Ba$_2$Sr$_2$Zn (I4/mmm, #139), uniaxially strained by +2.25% along [100] / PBEsol / density of states within about 0.2 eV of the Fermi level 1.154 states/eV per atom / energy relative to the unstrained cell 1.518 meV/atom / uniaxial stress, positive in tension 0.572 GPa
ZrWS3Se (Pm), +4.5% uniaxial strain along [001] / TPSS / density of states within about 0.2 eV of the Fermi level 0.650 states/eV per atom
Sc$_2$Al (P6$_3$/mmc, #194), +0.5% (10$\bar{1}$0) biaxial strain / PBEsol / density of states within about 0.2 eV of the Fermi level 1.318 states/eV per atom / energy relative to the unstrained cell 0.447 meV/atom / mean in-plane stress, positive in tension 0.713 GPa
Dy$_3$Li$_3$Si$_2$Ge (P$\bar{6}$2m, #189) / HSE06 / density of states within about 0.2 eV of the Fermi level 0.061 states/eV per atom / spin polarisation near the Fermi level 22.18 % / largest spin moment on one atom 5.043 μB
Sc$_4$Ir$_3$ (R$\bar{3}$m, #166), uniaxially strained by +1% along [11$\bar{2}$0] / SCAN+rVV10 / density of states within about 0.2 eV of the Fermi level 0.597 states/eV per atom
Pt$_7$Cu (Fm$\bar{3}$m, #225), external pressure of 2.5 GPa / rSCAN / density of states within about 0.2 eV of the Fermi level 1.173 states/eV per atom
Pt$_5$NiAu$_4$ (P4/mmm, #123) / LDA / density of states within about 0.2 eV of the Fermi level 0.916 states/eV per atom / spin polarisation near the Fermi level -13.64 % / largest spin moment on one atom 0.687 μB
PtPd$_2$Tl (P4/mmm, #123), -0.8% (001) biaxial strain / MS-B86bl / density of states within about 0.2 eV of the Fermi level 0.915 states/eV per atom / mean Fermi velocity 3.224 10⁵ m/s
NiAuSn$_8$ (C222, #21), -1% (001) biaxial strain / r²SCAN / density of states within about 0.2 eV of the Fermi level 0.367 states/eV per atom / mean in-plane stress, positive in tension -1.486 GPa
AsS$_2$ (P$\bar{3}$m1, #164) / HSE06 / density of states within about 0.2 eV of the Fermi level 0.344 states/eV per atom
Ag$_5$Li$_3$ (P4/mmm, #123), external pressure of 6 GPa / MN15-L (remark: doubtful: the run may have ended in a false, metastable or unconverged electronic or spin state) / density of states within about 0.2 eV of the Fermi level 0.316 states/eV per atom
Ta$_3$VIr$_2$ (Fmm2, #42) / PBEsol / density of states within about 0.2 eV of the Fermi level 0.899 states/eV per atom
cubic BaFeO$_3$ (Pm$\bar{3}$m, #221), uniaxially strained by +2.4% along [111] / optPBE-vdW / density of states within about 0.2 eV of the Fermi level 0.252 states/eV per atom / spin polarisation near the Fermi level -19.61 % / largest spin moment on one atom 2.872 μB / energy relative to the unstrained cell 5.519 meV/atom / uniaxial stress, positive in tension 5.969 GPa
BaCu$_3$O$_4$ (Cmmm, #65), +2.25% [001] uniaxial strain, lateral dimensions fixed / r²SCAN / density of states within about 0.2 eV of the Fermi level 0.381 states/eV per atom / uniaxial stress, positive in tension 1.326 GPa
Ni$_7$Sn (Fm$\bar{3}$m, #225), external pressure of 1.5 GPa / PBEsol / density of states within about 0.2 eV of the Fermi level 1.410 states/eV per atom / spin polarisation near the Fermi level -59.16 % / largest spin moment on one atom 0.541 μB
CaPtGa$_6$ (P4/mmm, #123), +1% (001) biaxial strain / TPSS / density of states within about 0.2 eV of the Fermi level 0.277 states/eV per atom
WCr$_4$Al (F$\bar{4}$3m, #216) / MGGAC / density of states within about 0.2 eV of the Fermi level 0.515 states/eV per atom
Nb$_5$Zn (P4/mmm, #123) / MS-PBEl / density of states within about 0.2 eV of the Fermi level 1.023 states/eV per atom
In$_3$Ga$_2$P$_5$ (P4/mmm, #123) / SCAN+rVV10 (remark: doubtful) / density of states within about 0.2 eV of the Fermi level 0.317 states/eV per atom
NbMo$_3$Co$_3$ (P$\bar{6}$m2, #187) / PBEsol / density of states within about 0.2 eV of the Fermi level 0.978 states/eV per atom
Pb2Cd3SeTe4 (I4mm), at 1.5 GPa / PBEsol / density of states within about 0.2 eV of the Fermi level 0.217 states/eV per atom
Ti$_3$Pd$_2$PtIn$_3$ (P$\bar{6}$2m, #189) / HISS / density of states within about 0.2 eV of the Fermi level 0.238 states/eV per atom / spin polarisation near the Fermi level -54.86 % / largest spin moment on one atom 1.041 μB
Fe3Ir5CoNi (Pm) / PBEsol / density of states within about 0.2 eV of the Fermi level 1.204 states/eV per atom / spin polarisation near the Fermi level -2.90 % / largest spin moment on one atom 2.037 μB
IrNi$_5$ (C2/m, #12) / optB88-vdW / density of states within about 0.2 eV of the Fermi level 1.817 states/eV per atom / spin polarisation near the Fermi level -27.32 % / largest spin moment on one atom 0.509 μB